DFT results

crystal, symmetry, theory, result
monoclinic C15H17NO2, "P21, No. 4", r²SCAN+rVV10, "carbon 2p occupation number per atom 2.8; carbon 2p band centre (filled states only, valence band top at zero) -4.85 eV; hydrogen 1s occupation number per atom 0.7; hydrogen 1s band centre (filled states only, valence band top at zero) -5.28 eV; oxygen 2p occupation number per atom 4.5; oxygen 2p band centre (filled states only, valence band top at zero) -3.56 eV"
orthorhombic Ti4NiRu3 intermetallic, "Pmmm, No. 47", r2SCAN, titanium 3d occupation number per atom 2.8; centre of gravity of the occupied Ti 3d states with respect to the Fermi energy -2.59 eV; nickel 3d occupation number per atom 8.7; centre of gravity of the occupied Ni 3d states with respect to the Fermi energy -2.73 eV; ruthenium 4d occupation number per atom 7.4; centre of gravity of the occupied Ru 4d states with respect to the Fermi energy -3.07 eV